- MgMnCl4 [R-3m]: r2SCAN+U+rVV10 average Bader charge of Mg 1.74 e, average Bader charge of Mn 1.45 e, average Bader charge of Cl -0.80 e
- Mn3FeN4 [I-42m]: r2SCAN average Bader charge of Mn 1.47 e, average Bader charge of Fe 1.28 e, average Bader charge of N -1.42 e
- La2YAuTe5 [Cmc21]: r2SCAN+rVV10 average Bader charge of La 1.72 e, average Bader charge of Y 1.81 e, average Bader charge of Au -0.47 e, average Bader charge of Te -0.96 e
- Sr6AlIr2O12 [C2/m]: r2SCAN average Bader charge of Sr 1.59 e, average Bader charge of Al 2.59 e, average Bader charge of Ir 1.88 e, average Bader charge of O -1.33 e
- Ba10MgMn6O24F2 [P1]: r2SCAN+U average Bader charge of Ba 1.64 e, average Bader charge of Mg 1.73 e, average Bader charge of Mn 1.90 e, average Bader charge of O -1.16 e, average Bader charge of F -0.88 e
- ZrPdGa [P-6m2]: r2SCAN average Bader charge of Zr 1.54 e, average Bader charge of Pd -1.16 e, average Bader charge of Ga -0.38 e
- Sr2Ca3Ag4 [P21/c]: r2SCAN average Bader charge of Sr 1.30 e, average Bader charge of Ca 1.30 e, average Bader charge of Ag -1.62 e
- Ti8O15 [P1]: r2SCAN+U average Bader charge of Ti 2.32 e, average Bader charge of O -1.24 e
- AgAuIn2 [Amm2]: r2SCAN average Bader charge of Ag -0.33 e, average Bader charge of Au -0.81 e, average Bader charge of In 0.57 e
- Pb2MgSnCl8 [P2/m]: r2SCAN+rVV10 average Bader charge of Pb 1.35 e, average Bader charge of Mg 1.75 e, average Bader charge of Sn 1.38 e, average Bader charge of Cl -0.73 e
- SiSCl [P-1]: r2SCAN+rVV10 average Bader charge of Si 2.10 e, average Bader charge of S -1.34 e, average Bader charge of Cl -0.76 e
- LaNiIrGe2 [P4/nmm]: r2SCAN average Bader charge of La 1.57 e, average Bader charge of Ni -0.51 e, average Bader charge of Ir -0.86 e, average Bader charge of Ge -0.10 e